Computed values

AlN(10-10), with one NH2 on each top Al and one H on each top N, gain peak (mostly the antisymmetric deformation of CH3 bonded to N; the higher in wavenumber of 2 such) in the infrared difference spectrum (after less before, reacting groups only, field normal to the surface, 20 cm-1 line width) of the step N-H* + Hf(NMe2)4 → N-Hf(NMe2)3* + HNMe2, 0.9 nm² cell / r²SCAN+rVV10 (remark: noisy force constants; the product may have lower forms) / ω_harm: 1482 cm^-1
2×1-reconstructed (100) face of germanium with one hydrogen atom chemisorbed on every dimer atom, band of the rock of CH3 bonded to N (mixed with the rock of CH3 bonded to C; the lower in wavenumber of 2 such; 4 modes per cell) at the reacting site after the step Ge-H* + Hf(NEtMe)4 → Ge-Hf(NEtMe)3* + HNEtMe, 1.3 nm² supercell / rev-vdW-DF2 (remark: the product may have lower forms) / intensity-weighted centroid of the harmonic frequencies: 1075 cm^-1
otherwise H-saturated Si(110) surface, loss peak (mostly the Si-H stretch of SiH bonded to three Si) in the infrared difference spectrum (after less before, reacting groups only, field normal to the surface, 20 cm-1 line width) of the step SiH3* → SiH* + H2(g) (at two bonded surface atoms (Ge-SiH3 and Ge-H)), 1.3 nm² supercell / r²SCAN+rVV10 (remark: the product may have lower forms) / ω_harm: 2157 cm^-1
4H-SiC, nearest-neighbor Be_Si–O_i pair, 4H polytype, charge -2, Cs symmetry, local vibrational mode: the highest of 5, mainly a stretch of C-O / PBEsol at r²SCAN's lattice / harmonic vibrational wavenumber: 1169 cm^-1
amorphous SiO2 with 4.1 OH per nm², band of the antisymmetric Si-C stretch of CH3 bonded to Si (mixed with the skeletal bend at Si bonded to two C, Cl and O; rock of CH3 bonded to Si; one mode per cell) at the reacting site after the step O-H* + SiMe3Cl → O-SiMe2Cl* + CH4, 1.5 nm² cell / PBEsol (remark: such values missed their lab check in r2SCAN+rVV10; one small patch, and a learned potential made the glass; the product may have lower forms) / ω_harm: 798 cm^-1
gaseous SeOCl, name: chlorooxoselenium / ωB97X-D3(BJ) / harmonic vibrational wavenumber (mode 1 of 3, in increasing order): 253 cm^-1 / harmonic vibrational wavenumber (mode 2 of 3, in increasing order): 415 cm^-1 / harmonic vibrational wavenumber (mode 3 of 3, in increasing order): 985 cm^-1
wurtzite ZnO in P63mc, nearest-neighbor Li_Zn–N_O pair, charge -1, C3v symmetry, local vibrational mode: the 3rd highest of 4, degenerate, in a phonon gap / PBEsol at r²SCAN's lattice (remark: its lab check passed, but had no case like this) / harmonic vibrational wavenumber: 329 cm^-1
β-Si3N4 in P63/m, Ti on Si's site next to interstitial H, charge 0, Cs symmetry, local vibrational mode: the highest of 3, mainly a stretch of N-H / r2SCAN / harmonic vibrational wavenumber: 3307 cm^-1 / ω_harm (defect H → D): 2412 cm^-1 / harmonic wavenumber after ¹⁴N → ¹⁵N isotope substitution at an N site 1.03 Å from the defect H atom: 3300 cm^-1
zincblende CdTe, nearest-neighbor As_Te–H_i pair, charge 0, C3v symmetry, local vibrational mode: the 2nd highest of 3, a bend or wag of H across its bond to As, 2-fold degenerate / RPBE at r²SCAN's lattice / harmonic vibrational frequency (64-site supercell, single k-point): 431 cm^-1
hydroxyl-covered (0001) face of alpha-Al2O3 with 15.3 bridged OH groups/nm², band of the Al-O stretch of OH bonded to two Al and Hf (mixed with the skeletal bend at Al bonded to six O; the higher in wavenumber of 2 such; one mode per cell) at the reacting site after the step O-H* + O-HfCl3* → (O)2HfCl2* + HCl (earlier: HfCl4 binds at O-H and loses Cl as HCl), 1.4 nm² supercell / r²SCAN+rVV10 (remark: such values missed their lab check in r2SCAN+rVV10; the product may have lower forms; less sure, as it couples to atoms that were held) / ω_harm: 693 cm^-1
HfO2 in Pca21, F on O's site next to interstitial H, charge 0, at a 3-fold site of O, C1 symmetry, local vibrational mode: the 3rd highest of 3 / RPBE at r²SCAN's lattice / harmonic vibrational wavenumber: 1045 cm^-1
wurtzite GaN in P63mc, nearest-neighbor H_i–N_i pair, charge +1, C1 symmetry, local vibrational mode: the 2nd highest of 7, a bend or wag of H across its bond to N / PBEsol at r²SCAN's lattice / harmonic vibrational wavenumber: 1453 cm^-1